Ga2O3 (amorphous), Ga atom (neighbours O at 1.92, 1.97, 1.97, 2.00, 2.01 and 2.12 Å; nearest metal Ga at 2.89 Å; 3.63 Å from the defect) at interstitial H (charge +1; as a hydroxyl; nearest metals Ga at 2.4 Å, Ga at 2.5 Å, Ga at 2.8 Å, Ga at 3.3 Å and Ga at 3.3 Å)
functional: HSE06 on r2SCAN geometries
remark: such values missed their lab check; a learned potential made the glass; includes a lasting rearrangement of the glass
⁷¹Ga quadrupolar coupling constant C_Q: -11.4 MHz
ηQ: 0.52

F-43m phase of GaAs with Te-for-As substitution at 6.25% of the As positions (doping level 1.4×10²¹ cm⁻³), periodically repeated neutral dopants, lattice constants fixed at the undoped r2SCAN values, no SOC
functional: HSE06 on r2SCAN geometries
remark: this method missed its lab check; the sampled k-points may miss some valleys
shift of the absorption edge to higher energy in the dopant-free host with the same number of extra electrons in jellium: 0.875 eV
electron optical mass in the jellium-doped pure host at equal carrier density: 0.233 m_0
bare plasma energy of the jellium-doped host at the same electron density: 2.85 eV

(110) surface of ZnF2, reaction Zn* + CO(g) → Zn(CO)* at a top Zn atom (originally bonded to 5 F), 1.65 nm² surface cell
functional: RPBE//r2SCAN+rVV10
remark: not checked against measurements
reaction energy for uptake of the ligand: -0.16 eV

the reaction cyclo[CCCH2CH2CHCHCH2CH]* + O* → cyclo[CCCH2CH2CCHCH2CH]* + OH* on Rh(211)
functional: r2SCAN+rVV10//rev-vdW-DF2
remark: the same calculation in rev-vdW-DF2 missed its lab check; the slab's lower magnetic state isn't used
activation barrier from reactants adsorbed at infinite separation: 1.77 eV

amorphous phase of In-Ga-Zn-O with 2:1:3 cation stoichiometry, O atom (bonded to 1 In, 1 Ga and 2 Zn; 3.36 Å from the defect) at an O vacancy holding two H (charge 0; as two H on metals; the missing O was bonded to 1 In and 2 Zn; nearest metals Zn at 2.2 Å, In at 2.2 Å, Zn at 2.4 Å, In at 2.9 Å and Zn at 3.2 Å)
functional: r2SCAN
remark: not checked against measurements; a learned potential made the glass; with the core hole its sign may differ
O 1s binding energy shift in the initial-state approximation, relative to the O mean in the pristine film: 0.12 eV
initial-state ΔBE(O 1s) vs. the same atom without the defect: 0.01 eV

gas-phase reaction Si(OCH3)3(CH2CH2CH3) + Si(OH)2(OSiH3)2 → Si(OCH3)2(CH2CH2CH3)(OSi(OH)(OSiH3)2) + CH3OH, second reactant: a molecular model of a geminal silanol; surface modeled: silica
functional: PBE0-D3(BJ)//ωB97X-D3(BJ)
remark: not checked against measurements
ΔH‡(298 K) relative to separated reactants on the singlet surface: 52.1 kJ mol⁻¹

NHCHCHNH adsorbed on NiAl(110) exposing both Al and Ni atoms
functional: detailed balance with unit sticking on RPBE//rev-vdW-DF2
remark: the same calculation in rev-vdW-DF2 missed its lab check on binding energies
log10 of the desorption rate constant in s⁻¹ at 200 °C: 11.1
log10 of the desorption rate constant in s⁻¹ at 300 °C: 12.4
log10 of the desorption rate constant in s⁻¹ at 400 °C: 13.4

hydroxylated MgO(111), with 13.1 bridging OH per nm², intact adsorbed HfCl4, coverage 1.09 per nm²
functional: r2SCAN on r2SCAN+rVV10 geometries
vacuum-level shift upon adsorption (vs. the adsorbate-free surface): 3.97 eV

a free-standing (100) film of 6 cation layers cut from cubic (fluorite, Fm-3m) CeO2, with 1 H2O taken up on each face per 29 Å² cell
functional: one-shot HSE06 on r2SCAN+rVV10 orbitals and geometries
remark: not checked against measurements; sensitive to the arrangement of H
ionisation potential shift relative to the clean slab (measured from the bulk valence band maximum, averaged over the two faces): -0.88 eV

clean Mo(110) surface, reaction Mo(CO)6 → Mo(CO)5* + CO* at a full inhibitor layer of benzenethiol (bound by PhSH → C6H5* + S* + ½ H2; 2.0 per nm²), 1.54 nm² supercell
functional: rev-vdW-DF2//r2SCAN+rVV10
remark: not checked against measurements
energy of the transition state with respect to the separated reactants: 0.23 eV
barrier height measured from the adsorbed state: 0.64 eV
inhibitor-induced shift in transition-state energy (inhibited minus uninhibited surface, each at its best site): 4.85 eV
energy of the adsorbed products relative to the separated reactants: -1.07 eV

one Sn atom on free-standing pristine monolayer 1H-MoS2
functional: r2SCAN+rVV10
remark: this method missed its lab check
adsorption energy at the most stable site, relative to the isolated atom (positive = bound): 1.19 eV
saddle-point energy for passing through, measured from the free-atom limit: 5.03 eV
formation energy at the most stable site, referenced to bulk Sn: 2.20 eV
ΔETS for passing through the sheet (ref. bulk Sn): 8.42 eV

gas-phase reaction InCl2(NHEt) → InCl2(NH2) + C2H4
functional: ωB97M(2)//PBE0-D3(BJ)
remark: not checked against measurements
reaction enthalpy at 298 K: 67.3 kJ mol⁻¹

gaseous Al(CH2Ph)Cl2, name: (benzyl)dichloroaluminium
functional: B2GP-PLYP-D3(BJ)//ωB97X-D3(BJ)
first vertical ionization energy: 8.71 eV
adiabatic ionization energy (AIE): 8.31 eV

amorphous Ga-Zn-O with Ga:Zn = 1:2, Zn atom (neighbours O at 1.95, 2.10 and 2.16 Å; nearest metal Ga at 2.85 Å; 3.02 Å from the defect) with the most spin in its sphere at an O vacancy holding one H (charge 0; as H on metal; the missing O was bonded to 1 Ga and 3 Zn; nearest metals Ga at 1.8 Å, Zn at 2.1 Å, Zn at 2.2 Å, Zn at 3.0 Å and Ga at 3.3 Å)
functional: HSE06 on r2SCAN geometries
remark: a learned potential made the glass; this form is never the stable one in HSE06
s contribution to the local spin moment in the PAW sphere: 0.153 electrons
p-electron spin moment of the atom within its PAW sphere: 0.071 electrons
d component of the site-projected spin magnetisation (PAW sphere): -0.008 electrons

cubic carbon (C) [Fd-3m], As on a lattice site (As_C), total magnetic moment 0 μB for q = +1 and 1 μB for q = 0
functional: HSE06 + one-dimensional multiphonon theory
remark: from an extrapolated curve; near or past the s-wave limit, so it only shows fast capture; such values missed their lab check badly, and real capture can be far faster
electron capture cross-section σn at 300 K via direct multiphonon emission, defect charge q = +1 before capture: 1.7e-13 cm²
electron capture cross-section σn at 150 K via direct multiphonon emission, defect charge q = +1 before capture: 3e-13 cm²
electron capture cross-section σn at 450 K via direct multiphonon emission, defect charge q = +1 before capture: 1.3e-13 cm²
electron trapping coefficient at 300 K via direct multiphonon emission, trap charge state +1 prior to capture: 2.8e-06 cm³/s
thermal activation energy of σn near 300 K, electron capture at q = +1: -0.02 eV

Si nitride Si-N bond cleavage by H2F3⁻ (Si(NH2)3-NH2 cluster, aqueous phase), 3 extra explicit H2O, [etchant] = 1 M, associative pathway
functional: PBE0-D3(BJ)/SMD//B3LYP-D4
remark: this method missed its lab check; ωB97M-V's Si-N barriers are far below those from measured etch rates
ΔG‡ at 25 °C (maximum rise in G from the reactants or any prior minimum): 24.7 kJ mol⁻¹
log10 of the Eyring rate constant per bond (s⁻¹) at 25 °C and 1 M etchant: 8.5